Computed values

unsupported 8-cation-layer HfO2 (-101) slab cleaved from the monoclinic P21/c phase, H2O coverage of 4 per 35 Å² on each side
functional: r2SCAN+rVV10
remark: not checked against measurements
σ_surf along the 5.18 Å cell vector (tension-positive convention): 0.56 N/m
surface stress σ_s perpendicular to the 5.18 Å cell vector (negative if compressive): 1.48 N/m
shear surface stress along the 5.18 Å cell edge (absolute value): 0.01 N/m